crystal	space group	case	method	remark	result
CoNi7Si2Ge2	Pm	+2% biaxial strain in the (010) plane, other dimensions held	r²SCAN	-	⟨d$_{NN}$⟩ 2.341 Å; minimum first-shell distance around Ge 2.354 Å; maximum first-shell bond length around germanium 2.870 Å
KUO3	Pm-3m	-	LDA+U	doubtful; without LO-TO splitting	highest Γ-point phonon frequency 523 1/cm
vanadium monoselenide	P6$_3$/mmc	uniaxial strain ∥ [1$\bar{1}$00]: +0.8%	TM	not the ground state	density of states N(E) averaged over approximately E$_F$ ± 0.2 eV 0.463 states/eV per atom; avg. Fermi velocity v$_F$ 2.955 10⁵ m/s; spin polarisation in the vicinity of the Fermi level 17.90 %; maximum spin magnetic moment on a single atom 2.426 Bohr magnetons
Sr2Zn4Ga3Sn	P-4m2	+2.4% biaxial strain in the (110) plane, other dimensions held	r²SCAN	-	density of states N(E) averaged over approximately E$_F$ ± 0.2 eV 0.352 states/eV per atom; E(ε) − E(0) 9.118 meV/atom; mean in-plane stress (negative in compression) 2.896 GPa